DFT results

the (100) NbNiSi surface in P4/nmm (5.3 Å slab) was studied in r²SCAN, where its surface energy equals 2.84 J/m².

Within r²SCAN, the (100) surface of Ni7Al in I4/mmm (8.7 Å film) is found to have a surface energy of 2.51 J/m².

Within PBEsol, the (010) HfH₂Se₂ surface in C2/m (11.4 Å slab) is found to have a surface energy of 0.51 J/m².

The (010) surface of KMnCl3 in P21/m (7.8 Å film) was studied in PBEsol (remark: not the ground state), where its surface energy equals 0.12 J/m².

Within HSE06, the (100) RhAg₂F₈ surface in C2/m (4.8 Å slab) (remark: doubtful: it includes the strain energy of another functional's geometry) is found to have a surface energy of 0.20 J/m².

the (100) HfTaSi surface in P4/nmm (9.5 Å slab) was studied in rev-vdW-DF2 (remark: doubtful: it includes the strain energy of another functional's geometry), where its surface energy equals 2.69 J/m².

the (101) SrZn₂P₂ surface in I4/mmm (11.2 Å slab) was studied in r²SCAN, where its surface energy equals 0.68 J/m².

Within PET-MAD-S 1.6 (machine-learned potential), the (112̄0) ordered Ga₀.₅Al₀.₅Bi surface in R3m (4.5 Å slab) is found to have a surface energy of 0.39 J/m².

Within PBEsol, the (110) surface of ZrRh5Al4 in P4/mmm (8.4 Å film) is found to have a surface energy of 2.17 J/m².

Within HSE06, the (001) La₃PSe₂ surface in Immm (6.4 Å slab) (remark: doubtful: it includes the strain energy of another functional's geometry) is found to have a surface energy of 0.75 J/m².

the (100) YbAu₂Si₂ surface in I4/mmm (4.3 Å slab) was studied in r²SCAN, where its surface energy equals 1.09 J/m².

the (100) BaAuIn₂Ge surface in I4mm (4.7 Å slab) was studied in LDA, where its surface energy equals 0.81 J/m².

Within HSE06, the (110) Sr₂In₃Bi₂ surface in C2/m (4.7 Å slab) (remark: doubtful: it includes the strain energy of another functional's geometry) is found to have a surface energy of 0.39 J/m².

Within HSE06, the (112̄0) PtFeO₂ surface in R3̄m (8.3 Å slab) (remark: doubtful: it includes the strain energy of another functional's geometry) is found to have a surface energy of 1.20 J/m².

The (11-20) surface of Y5P4Sb in R-3m (6.0 Å film) was studied in PET-OMat-S (machine-learned potential), where its surface energy equals 1.38 J/m².

The (10-10) surface of MgSc2Hf in R-3m (3.7 Å film) was studied in r²SCAN (remark: doubtful: a label or description may not fit the structure that was computed), where its surface energy equals 1.29 J/m².

the (100) Au₆Ag₂In surface in C2/m (8.7 Å slab) was studied in LDA (remark: doubtful: it includes the strain energy of another functional's geometry), where its surface energy equals 1.53 J/m².

The (110) surface of Ti3Fe2Pd in P4/mmm (4.1 Å film) was studied in MACE-MPA-0 (machine-learned potential), where its surface energy equals 1.98 J/m².

the (101̄0) Mg₃RhPt₂In₃ surface in P6̄2m (13.3 Å slab) was studied in r²SCAN (remark: doubtful: it includes the strain energy of another functional's geometry), where its surface energy equals 1.15 J/m².

Within HSE06, the (100) surface of RbAgInCl6 in C2 (13.8 Å film) (remark: doubtful: it includes the strain energy of another functional's geometry) is found to have a surface energy of 0.05 J/m².

Within PET-MAD-S 1.6 (machine-learned potential), the (010) Y₂RhSn surface in P2₁/m (5.8 Å slab) is found to have a surface energy of 1.28 J/m².

the (001) RhPtPd₄ surface in C2/m (12.6 Å slab) was studied in TM (remark: doubtful: it includes the strain energy of another functional's geometry), where its surface energy equals 2.63 J/m².

the (101̄0) Y₃PtIn₅ surface in P6̄2m (6.4 Å slab) was studied in HSE06 (remark: doubtful: it includes the strain energy of another functional's geometry), where its surface energy equals 1.12 J/m².

Within PBEsol, the (110) surface of Nb2Ru3In in P4/mmm (9.0 Å film) is found to have a surface energy of 1.94 J/m².

Within PBEsol, the (110) MgHfNi₂Bi₂ surface in I4̄2d (8.7 Å slab) is found to have a surface energy of 1.28 J/m².

Within SevenNet-0 (machine-learned potential), the (001) TaMoB surface in Cmcm (6.3 Å slab) is found to have a surface energy of 2.75 J/m².

Within HSE06, the (001) ScPd surface in Cmcm (8.9 Å slab) (remark: doubtful: it includes the strain energy of another functional's geometry) is found to have a surface energy of 1.47 J/m².

the (101̄0) Na₃LaCl₆ surface in R3̄ (8.1 Å slab) was studied in SevenNet-0+D3(BJ) (machine-learned potential) (remark: doubtful: the cell, or its vacuum, may be too small for this result), where its surface energy equals 0.29 J/m².

the (101̄1) TiMo₄ surface in R3̄m (11.0 Å slab) was studied in r²SCAN, where its surface energy equals 3.41 J/m².

Within r²SCAN, the (100) VNbO₄ surface in P4̄2₁m (7.0 Å slab) is found to have a surface energy of 1.28 J/m².

the (110) ZrNH surface in F4̄3m (7.0 Å slab) was studied in r2SCAN+SOC (remark: doubtful: it includes the strain energy of another functional's geometry), where its surface energy equals 1.40 J/m².

Within r²SCAN, the (010) double perovskite La₂ZnIrO₆ surface (5.7 Å slab) is found to have a surface energy of 1.37 J/m².